Calculated properties

Task: estimate the r²SCAN + T-matrix and Boltzmann transport result for Mo on Al's site in AlSb [F-43m] (charge +1, 2 unpaired electrons, no free-carrier scattering) (remark: this method missed its lab check on dopants that give free carriers; the defect's scattering is probably a little low; leaves out scattering by the defect's spin or reorientation).
Answer: threshold defect concentration (lowering the lattice thermal conductivity at 300 K by 10%) 5.5e+18 cm⁻³ and threshold defect concentration (lowering the lattice thermal conductivity at 300 K by 50%) 7.7e+19 cm⁻³

Task: estimate the HSE06 (partly with r²SCAN force constants) + T-matrix and Boltzmann transport result for Sb incorporated on the In sublattice (SbIn) in Ga1 In1 O4 Zn1 [R3m, No. 160] (orientationally averaged, ordered configuration, +2 charge state, without scattering by free carriers) (remark: the same calculation in r2SCAN missed its lab check on dopants that give free carriers; the defect's scattering is probably a little low; the real, disordered material conducts heat much less well).
Answer: threshold defect concentration (lowering the lattice thermal conductivity at 300 K by 10%) 1e+20 cm⁻³

Task: estimate the HSE06 (partly with r²SCAN force constants) + T-matrix and Boltzmann transport result for K incorporated on the Si sublattice (KSi) in beta-Si3N4 (orientationally averaged, -3 charge state, K displaced on relaxation into an interstitial–vacancy-like pair, without phonon–carrier scattering) (remark: the same calculation in r2SCAN missed its lab check on dopants that give free carriers; the defect's scattering is probably a little low; this method makes the pure crystal's conductivity far too high; a defect's relative effect may be much too large; rough, as a distortion around the defect is nearly unstable).
Answer: threshold defect concentration (lowering the lattice thermal conductivity at 300 K by 10%) 3.8e+18 cm⁻³ and threshold defect concentration (lowering the lattice thermal conductivity at 300 K by 50%) 4.9e+19 cm⁻³

Q: What does r²SCAN + T-matrix and Boltzmann transport give for Ti on B's site in cubic BAs [F-43m] (charge -1, 2 unpaired electrons, Ti relaxed off the site, like an interstitial beside a vacancy, no free-carrier scattering) (remark: this method missed its lab check on dopants that give free carriers; leaves out scattering by the defect's spin or reorientation)?
A: The threshold defect concentration (lowering the lattice thermal conductivity at 300 K by 10%) is 1.9e+17 cm⁻³ and the threshold defect concentration (lowering the lattice thermal conductivity at 300 K by 50%) is 2e+18 cm⁻³.

Task: estimate the PBEsol (partly with r²SCAN force constants) + T-matrix and Boltzmann transport result for B on In's site in wurtzite InN [P63mc] (charge +1, 1 unpaired electron, B relaxed off the site, no free-carrier scattering, averaged over directions) (remark: the same calculation in r2SCAN missed its lab check on dopants that give free carriers; the defect's scattering is probably a little low; leaves out scattering by the defect's spin or reorientation; from a small supercell, whose images affect the defect strongly; the host's gap nearly or wholly closes in this functional; sensitive to a small gap between the defect's levels).
Answer: threshold defect concentration (lowering the lattice thermal conductivity at 300 K by 10%) 3e+18 cm⁻³ and threshold defect concentration (lowering the lattice thermal conductivity at 300 K by 50%) 4.6e+19 cm⁻³

Q: What does PBEsol (partly with r²SCAN force constants) + T-matrix and Boltzmann transport give for the Co interstitial (Co_{i}) in 4H-SiC (4H stacking, charge +1, 2 unpaired electrons, free carriers not scattering phonons, mean over directions) (remark: the same calculation in r2SCAN missed its lab check on dopants that give free carriers; the defect's scattering is probably a little low; leaves out scattering by the defect's spin or reorientation)?
A: The threshold defect concentration (lowering the lattice thermal conductivity at 300 K by 10%) is 2.6e+18 cm⁻³ and the threshold defect concentration (lowering the lattice thermal conductivity at 300 K by 50%) is 5.9e+19 cm⁻³.

Task: estimate the HSE06 (partly with r²SCAN force constants) + T-matrix and Boltzmann transport result for the Mo interstitial (Mo_{i}) in B1 N1 [F-43m, No. 216] (charge state q = 0) (remark: the same calculation in r2SCAN missed its lab check; from a small supercell, whose images affect the defect strongly).
Answer: threshold defect concentration (lowering the lattice thermal conductivity at 300 K by 10%) 1e+18 cm⁻³ and threshold defect concentration (lowering the lattice thermal conductivity at 300 K by 50%) 1.5e+19 cm⁻³

Task: estimate the PBEsol (partly with r²SCAN force constants) + T-matrix and Boltzmann transport result for the P interstitial (P_{i}) in bixbyite In2O3 (charge state +5, free-carrier scattering neglected) (remark: the same calculation in r2SCAN missed its lab check on dopants that give free carriers; the defect's scattering is probably a little low; rough, as an atom is too loosely held to be harmonic).
Answer: threshold defect concentration (lowering the lattice thermal conductivity at 300 K by 10%) 2.5e+18 cm⁻³ and threshold defect concentration (lowering the lattice thermal conductivity at 300 K by 50%) 3.6e+19 cm⁻³

Q: What does r²SCAN + T-matrix and Boltzmann transport give for Co on Al's site in wurtzite AlN [P63mc] (charge +1, 5 unpaired electrons, no free-carrier scattering, averaged over directions) (remark: this method missed its lab check on dopants that give free carriers; the defect's scattering is probably a little low; leaves out scattering by the defect's spin or reorientation)?
A: The threshold defect concentration (lowering the lattice thermal conductivity at 300 K by 10%) is 8.5e+18 cm⁻³ and the threshold defect concentration (lowering the lattice thermal conductivity at 300 K by 50%) is 1.3e+20 cm⁻³.

Task: estimate the r²SCAN + T-matrix and Boltzmann transport result for As on O's site in rutile SnO2 [P42/mnm] (charge +5, As relaxed off the site, like an interstitial beside a vacancy, no free-carrier scattering, averaged over directions) (remark: this method missed its lab check on dopants that give free carriers; the defect's scattering is probably a little low; its structure depends on the supercell's size).
Answer: threshold defect concentration (lowering the lattice thermal conductivity at 300 K by 10%) 4.8e+18 cm⁻³ and threshold defect concentration (lowering the lattice thermal conductivity at 300 K by 50%) 6.4e+19 cm⁻³

Q: What does PBEsol (partly with r²SCAN force constants) + T-matrix and Boltzmann transport give for O incorporated on the Sb sublattice (OSb) in zinc-blende GaSb [F-43m, No. 216] (O relaxes away from the ideal site, net defect charge -1, phonon scattering by carriers not included) (remark: the same calculation in r2SCAN missed its lab check on dopants that give free carriers; the defect's scattering is probably a little low; from a small supercell, whose images affect the defect strongly; the host's gap nearly or wholly closes in this functional; sensitive to a small gap between the defect's levels)?
A: The threshold defect concentration (lowering the lattice thermal conductivity at 300 K by 10%) is 1.8e+18 cm⁻³ and the threshold defect concentration (lowering the lattice thermal conductivity at 300 K by 50%) is 3.2e+19 cm⁻³.

Q: What does r²SCAN + T-matrix and Boltzmann transport give for a substitutional Ni atom (NiGe) in diamond-cubic Ge (charge state q = 0) (remark: this method missed its lab check; rough, as its electronic state depends on the k-points)?
A: The threshold defect concentration (lowering the lattice thermal conductivity at 300 K by 10%) is 8.5e+17 cm⁻³ and the threshold defect concentration (lowering the lattice thermal conductivity at 300 K by 50%) is 3.6e+19 cm⁻³.

Task: estimate the HSE06 (partly with r²SCAN force constants) + T-matrix and Boltzmann transport result for the Na interstitial (Na_{i}) in zinc-blende InP [F-43m, No. 216] (charge state +1, free-carrier scattering neglected) (remark: the same calculation in r2SCAN missed its lab check on dopants that give free carriers; the defect's scattering is probably a little low).
Answer: threshold defect concentration (lowering the lattice thermal conductivity at 300 K by 10%) 8.3e+18 cm⁻³ and threshold defect concentration (lowering the lattice thermal conductivity at 300 K by 50%) 1.2e+20 cm⁻³

Q: What does HSE06 (partly with r²SCAN force constants) + T-matrix and Boltzmann transport give for Cr incorporated on the Zn sublattice (CrZn) in wurtzite ZnO [P63mc, No. 186] (charge state +1, 3 unpaired electrons, free-carrier scattering neglected, directionally averaged) (remark: the same calculation in r2SCAN missed its lab check on dopants that give free carriers; the defect's scattering is probably a little low; leaves out scattering by the defect's spin or reorientation)?
A: The threshold defect concentration (lowering the lattice thermal conductivity at 300 K by 10%) is 2e+19 cm⁻³ and the threshold defect concentration (lowering the lattice thermal conductivity at 300 K by 50%) is 3e+20 cm⁻³.

Q: What does PBEsol (partly with r²SCAN force constants) + T-matrix and Boltzmann transport give for Ir incorporated on the Ge sublattice (IrGe) in zinc-blende Ge0.5Si0.5 (ordered approximant, zero net defect charge, unpaired electrons: 1) (remark: the same calculation in r2SCAN missed its lab check; leaves out scattering by the defect's spin or reorientation; from a small supercell, whose images affect the defect strongly; the real, disordered material conducts heat much less well)?
A: The threshold defect concentration (lowering the lattice thermal conductivity at 300 K by 10%) is 7.4e+17 cm⁻³ and the threshold defect concentration (lowering the lattice thermal conductivity at 300 K by 50%) is 2.2e+19 cm⁻³.